Calculated properties

r2SCAN run on Al2Na2SSe3 in C2, No. 5 finished: crystal density = 3.040 g/cm^3, mean nearest-neighbor separation = 2.440 Å, a-axis lattice constant = 11.35 Å, cell parameter along the b axis = 6.559 Å, lattice constant c = 6.482 Å, β (conventional cell) = 123.4 degrees
r2SCAN run on ordered CdS0.625Te0.375 in P3m1, No. 156 finished: crystal density = 5.192 g/cm^3, mean nearest-neighbor separation = 2.623 Å, a-axis lattice constant = 4.342 Å, lattice constant c = 28.26 Å, ⟨d⟩ from the Cd site to its 4 NNs = 2.662 Å
r2SCAN run on C2MoTa in P-6, No. 174 finished: crystal density = 10.85 g/cm^3, mean nearest-neighbor separation = 2.109 Å, a-axis lattice constant = 5.241 Å, lattice constant c = 5.809 Å, ⟨d⟩ from the Mo site to its 6 NNs = 2.156 Å
r2SCAN run on Ag3CaGe in P4mm, No. 99 finished: crystal density = 6.866 g/cm^3, mean nearest-neighbor separation = 2.699 Å, a-axis lattice constant = 4.254 Å, lattice constant c = 5.831 Å, mean distance between the Ag site and its first-shell neighbors = 2.834 Å
r2SCAN run on ordered Zn0.25Cd0.75Se in P-43m, No. 215 finished: crystal density = 5.474 g/cm^3, mean nearest-neighbor separation = 2.542 Å, a-axis lattice constant = 6.018 Å, mean Zn–neighbor distance (4 nearest neighbors) = 2.475 Å, mean Cd–neighbor distance (4 nearest neighbors) = 2.652 Å
r2SCAN run on InS4Tl7 in P3m1, No. 156 finished: crystal density = 7.511 g/cm^3, mean nearest-neighbor separation = 2.835 Å, a-axis lattice constant = 8.277 Å, lattice constant c = 6.237 Å, mean In–neighbor distance (3 nearest neighbors) = 2.756 Å, mean Tl–neighbor distance (3 nearest neighbors) = 2.949 Å
r2SCAN run on AlGaIn2P2Sb2 in P1, No. 1 finished: crystal density = 4.853 g/cm^3, mean nearest-neighbor separation = 2.501 Å, a-axis lattice constant = 6.028 Å, cell parameter along the b axis = 6.030 Å, lattice constant c = 7.267 Å, mean P–neighbor distance (4 nearest neighbors) = 2.484 Å
r2SCAN run on hexagonal InSc3 finished: crystal density = 4.465 g/cm^3, mean nearest-neighbor separation = 3.174 Å, a-axis lattice constant = 6.435 Å, lattice constant c = 5.179 Å, ⟨d⟩ from the Sc site to its 12 NNs = 3.204 Å [experiment: density = 4.38 g/cm³ (hexagonal), a = 6.421 Å (Ni3Sn type)]
r2SCAN run on φ-AgIn2 in I4/mcm, No. 140 finished: crystal density = 8.323 g/cm^3, mean In–neighbor distance (15 nearest neighbors) = 3.374 Å
HSE06 run on K2Ca2I5Br in Amm2 finished: crystal density = 3.629 g/cm^3, mean nearest-neighbor separation = 3.139 Å, a-axis lattice constant = 11.32 Å, cell parameter along the b axis = 4.596 Å, lattice constant c = 15.35 Å, mean Br–neighbor distance (2 nearest neighbors) = 2.909 Å
r2SCAN run on Be2Cd2S3Se in P3m1, No. 156 finished: crystal density = 4.281 g/cm^3, mean nearest-neighbor separation = 2.256 Å, a-axis lattice constant = 3.791 Å, lattice constant c = 13.03 Å, ⟨d⟩ from the Be site to its 4 NNs = 2.240 Å
r2SCAN run on Cl2F4HfRb2 in C2/m, No. 12 finished: crystal density = 4.094 g/cm^3, mean nearest-neighbor separation = 2.300 Å, cell parameter along the b axis = 6.292 Å, lattice constant c = 5.209 Å, β (conventional cell) = 93.78 degrees, ⟨d⟩ from the Hf site to its 4 NNs = 1.988 Å
r2SCAN run on HfNi2P2 in P-3m1, No. 164 finished: crystal density = 8.435 g/cm^3, mean nearest-neighbor separation = 2.295 Å, a-axis lattice constant = 3.694 Å, lattice constant c = 5.960 Å, ⟨d⟩ from the Hf site to its 12 NNs = 2.837 Å
r2SCAN run on O8Sn3Zn2 in C2/m, No. 12 finished: crystal density = 6.355 g/cm^3, mean nearest-neighbor separation = 2.026 Å, a-axis lattice constant = 9.861 Å, cell parameter along the b axis = 6.132 Å, lattice constant c = 5.394 Å, β (conventional cell) = 99.88 degrees
r2SCAN run on BaO6Sr5 in P-62m, No. 189 finished: crystal density = 5.304 g/cm^3, mean nearest-neighbor separation = 2.540 Å, a-axis lattice constant = 6.219 Å, lattice constant c = 6.275 Å, mean Ba–neighbor distance (6 nearest neighbors) = 2.674 Å, mean Sr–neighbor distance (6 nearest neighbors) = 2.586 Å
PBEsol run on F6GeMn in P-1, No. 2 finished: crystal density = 3.777 g/cm^3, mean nearest-neighbor separation = 1.851 Å, a-axis lattice constant = 5.212 Å, cell parameter along the b axis = 5.214 Å, lattice constant c = 5.423 Å, ⟨d⟩ from the Ge site to its 6 NNs = 1.817 Å